Formula  Case  Theory  Remark  Result
regular Si-Si bond with added H and OH near the interface of nitrided SiO2 on Si(001)  1.2 Å from interface 1 on the Si side  HSE06  one site in one model; one charge is only metastable; a lower structure may be missing; includes a wider rearrangement of the stack; this method missed its lab check  Et − Ev (+2/0), Si -0.52 eV; Et − Ev (+1/0), Si -2.06 eV
HfO₂ over a SiO₂ interfacial layer on Si(110)  Si dangling bond (backed by three Si, a centre of the Pb family) near the interface, at a depth of 0.9 Å in Si, measured from interface 4 between its lower (110) face and SiO₂  r2SCAN  one site in one model; one charge is only metastable; the same calculation in HSE06 failed its lab check  Et − Ev (+1/0), Si -0.06 eV
•N=Si2 center near the interface of Si₃N₄ on Si(001)  at a depth of 3.4 Å in amorphous Si₃N₄ from interface 1  TASK  one site in one model; one charge is only metastable; the glass itself may hold the carrier; the same calculation in HSE06 missed its lab check  Et − Ev (0/-1), Si -0.66 eV
a Si dangling bond (backed by two N and one O) near the interface of Si2N2O on Si(001)  3.4 Å into the amorphous Si2N2O from interface 2  TASK  one site in one model; one charge is only metastable; the same calculation in HSE06 missed its lab check  Et − Ev (+1/0), Si 1.58 eV; Et − Ev (+1/-1), Si 1.48 eV; Et − Ev (0/-1), Si 1.39 eV
O vacancy near the interface of a Hf₀.₅Zr₀.₅O₂ and SiO₂ bilayer on Si(001), Hf₀.₅Zr₀.₅O₂ outermost  1.8 Å into the amorphous Hf0.5Zr0.5O2 from interface 3, the second interface of SiO2 with Hf0.5Zr0.5O2, at a site bonded to 1 Hf + 1 Si  HSE06  one site in one model; one charge is only metastable; not converged with the cell's size; a lower structure may be missing; this method missed its lab check  Et − Ev (+2/0), Si -0.51 eV; Ec − E(+2/0), Si 1.64 eV; Et − Ev (+2/0), a-Hf₀.₅Zr₀.₅O₂ 2.75 eV; (+2/0) charge transition level below the CBM of amorphous Hf₀.₅Zr₀.₅O₂ 2.56 eV; Et − Ev (+2/0), a-SiO₂ 3.35 eV; (+2/0) charge transition level below the CBM of amorphous SiO₂ 4.12 eV
•N=Si2 center near the interface of Si₄O₅N₂ on Si(001)  at a depth of 3.7 Å in amorphous Si₄O₅N₂ from interface 2  HISS  one site in one model; the same calculation in HSE06 missed its lab check  Et − Ev (0/-1), Si 0.26 eV
O vacancy with added 2 H near the interface of HfO2 on Si(001)  0.3 Å into the amorphous HfO2 from interface 1, the upper (001) face of Si against HfO2  r2SCAN  one site in one model; the passivant doesn't stay bonded at the defect; its depth differs with its charge; the same calculation in HSE06 missed its lab check  Et − Ev (+2/0), Si 0.36 eV
O vacancy near the interface of a ZrO₂ and SiO₂ bilayer on Si(001), ZrO₂ outermost  a-SiO₂ on the top Si(001) face, 2.2 Å into the SiO₂ from interface 1, site coordination 2 Si  r2SCAN  one site in one model; one charge is only metastable; not converged with the cell's size; the same calculation in HSE06 missed its lab check  Et − Ev (+2/+1), Si -1.13 eV; Et − Ev (+2/0), Si -1.12 eV; Et − Ev (+1/0), Si -1.12 eV